DFT results

compound; space group; case; functional; remark; result
diffusion of the pair of substitutional In and a vacancy on Ni sites along the Σ3 (112)[1-10] symmetric tilt grain boundary in CsCl-type NiAl; -; -; RPBE; not checked against measurements; segregation energy relative to the same defect in bulk NiAl (negative = favourable) -1.08 eV
Al2SbAs; P-4m2; Ti(Al), an ordered alloy; r²SCAN+rVV10 with HSE06 band edges; this method missed its lab check on levels; "no-phonon line energy for electron trapping by the defect in charge state +1 0.73 eV; reorganization energy for electron capture by the q = +1 defect 0.12 eV; mean phonon energy ħω for electron capture at q = +1 34 meV; lower-bound Huang-Rhys factor for capture of an electron by the defect with charge +1 3.4; classical CC-diagram barrier to nonradiative electron trapping by a defect of charge +1 0.80 eV; spectral width of the emission at T = 300 K (e⁻ capture, initial q = +1) 0.19 eV"
alpha-quartz SiO2; P3_221; (Mg(Si)–Na(i)) defect complex, charge 0, spin 1/2, about C1 symmetry, nucleus: Si with 4 O at 1.60 to 1.62 Å, 3.47 Å from the atom with the most spin; DD-PBE0 on HSE06 geometries; -; spin-up minus spin-down electron count in the atom's Voronoi cell 0.001 electrons
α-Ge; -; Au(Ge), at the measured lattice, charge -2, spin 1/2, about Cs symmetry, nucleus: Ge with 4 Ge at 2.45 to 2.46 Å, 7.94 Å from the atom with the most spin, mean of 2 alike; r²SCAN on HSE06 geometries; sensitive to the k-mesh; spin-up minus spin-down electron count in the atom's Voronoi cell 0.024 electrons
amorphous In-Ga-Zn-O (In:Ga:Zn = 1:3:6); -; "O atom (bonded to 1 Ga and 2 Zn; 3.57 Å from the defect) at an O vacancy holding two H (charge +2; as one H on metal and a hydroxyl; the missing O was bonded to 2 Ga and 1 Zn; nearest metals Ga at 1.8 Å, Ga at 1.9 Å, Zn at 2.6 Å, Zn at 3.2 Å and Ga at 3.4 Å)"; r2SCAN; "not checked against measurements; a learned potential made the glass; without the cell's charged background, about 0.2 eV higher per unit of positive charge; with the core hole its sign may differ"; "initial-state ΔBE(O 1s) vs. the O mean in the defect-free film 0.06 eV; initial-state chemical shift of the O 1s XPS binding energy from the same atom's defect-free value 0.24 eV"
wurtzite AlN; P63mc; Hf on Al's site next to Si on Al's site, charge -1, spin 1/2, about Cs symmetry, nucleus: N with 1 Si at 1.85 Å, 3 Al at 1.86 to 1.93 Å and 1 Hf at 2.93 Å, 2.93 Å from the atom with the most spin; r²SCAN on HSE06 geometries; in a test radical the isotropic part was over 25% off the all-electron value; "¹⁴N isotropic hyperfine coupling constant 6.43 MHz; ¹⁴N anisotropic hyperfine constant b (A∥ = a + 2b) 1.30 MHz"
tetragonal (P42/nmc) Hf0.5Zr0.5O2 co-doped with 3.12 at.% Ca and 6.25 at.% Ta (cation basis); -; stress-free, one quasi-random Zr15Hf14Ta2CaO64 cell; PBEsol; "the same calculation in r2SCAN+rVV10 missed its lab check; the tetragonal cell is distorted, and is tetragonal only on average"; "⟨ε^S⟩, static relative permittivity 34.1; minimum principal value of the static relative permittivity tensor at fixed strain 25.0; intermediate principal value of the clamped static dielectric tensor 35.8; largest eigenvalue of the static dielectric tensor at fixed strain 41.5"
amorphous In-Ga-Zn-O (In:Ga:Zn = 2:1:2); -; O atom (bonded to 1 In, 1 Ga and 2 Zn at 1.89 to 2.36 Å), defect-free, quenched sample 5; r²SCAN with semicore states; "such values missed their lab check; a learned potential made the glass"; electric quadrupole coupling constant C_Q of the O-17 nucleus 2.89 MHz